Calculated properties

| Crystal | Space group | Method | Remark | Result |
|---|---|---|---|---|
| B2Mn2Y | I4/mmm | PBEsol | without LO-TO splitting | highest-frequency Γ mode without LO–TO splitting 569 cm-1 |
| NiPdSb | F-43m | WC | - | DOS within ~0.2 eV of EF 0.655 states/eV per atom; Fermi velocity averaged over the Fermi surface 6.543 10⁵ m/s |